Simulation summary

r2SCAN on HSE06 geometries predicts that the (N$_{O}$–Zn$_{Sn}$) defect complex in tetragonal rutile tin dioxide (charge -2, spin 1/2, about C2v symmetry) has a sum of N atomic spin populations of 0.93 electrons, a sum of O atomic spin populations of 0.08 electrons, a sum of Sn atomic spin populations of -0.01 electrons and a sum of Zn atomic spin populations of 0.00 electrons.
PBEsol on HSE06 geometries gives Pd on Si's site in beta-Si3N4 (P63/m) (charge -1, spin 3/2, about Cs symmetry) (remark: the ground state is unsure) a sum of N atomic spin populations of 1.45 electrons, a sum of Pd atomic spin populations of 1.38 electrons and a sum of Si atomic spin populations of 0.18 electrons.
DD-PBE0 on HSE06 geometries predicts that N on O's site next to a vacancy of O in ZrSiO4 (I41/amd) (charge 0, spin 1/2, about Cs symmetry) (remark: this charge is never the stable one) has a sum of N atomic spin populations of 0.11 electrons, a sum of O atomic spin populations of 0.24 electrons, a sum of Si atomic spin populations of 0.46 electrons and a sum of Zr atomic spin populations of 0.20 electrons.
r2SCAN on HSE06 geometries gives a Ni$_{Si}$ center in sinoite (disilicon dinitride oxide) (charge 0, spin 2, about C1 symmetry) a sum of N atomic spin populations of 1.63 electrons, a sum of Ni atomic spin populations of 1.97 electrons, a sum of O atomic spin populations of 0.33 electrons and a sum of Si atomic spin populations of 0.08 electrons.